Simulation summary

Compound	Space group	Theory	Mean distance between the rhenium site and the 6 closest atoms [angstrom]
Re4S3Se4Te	Cm	r²SCAN+D3(BJ)	2.506
WRe3S3Se5	Pm	PBE+D3(BJ)	2.478
Re4S3Se3Te2	Pm	PBE+D3(BJ)	2.540
TaWReAsP2	Cm	DFT-LDA	2.452